Calculated properties

revPBE+D3 predicts that In$_{4}$GeO$_{8}$ (C2/m) has a calculated smallest direct gap of 0.987 eV.
SCAN predicts that HfV2TaN4 (P3m1) has a density of states within about 0.4 eV of the Fermi level of 0.376 states/eV per atom.
DFT (PBEsol) predicts that a freestanding sheet of ordered ZrS$_{1.5}$Se$_{0.5}$ has an electron affinity of 5.74 eV.
r2SCAN+rVV10 predicts that ordered InP$_{0.6}$Sb$_{0.4}$ (Cm) ((001) biaxial strain, ε = +3.6%) has a volume of 30.0 Å³/atom.
DFT (PBEsol) gives HfZrCrN3 (P3m1) (+1.5% uniaxial strain along [1-100], other dimensions held) a net moment of 0.00 μB/atom.
DFT (PBEsol) predicts that Rb$_{4}$GaVF$_{12}$ (P-3m1) ([0001] axis strained uniaxially by +3%) (remark: doubtful) has a hole mass (harmonic mean over directions) of 6.285 m_e.
PET-OMat-S (machine-learned potential) gives Fe$_{9}$CoPtPd (Pm) (remark: without LO-TO splitting) a top optical phonon of 277 cm-1.
DFT (PBE) gives ordered Sc$_{0.25}$Al$_{0.75}$N (Cm) (Cm atomic arrangement with 46% mixed pairs) an energy of formation of -1.39 eV/atom.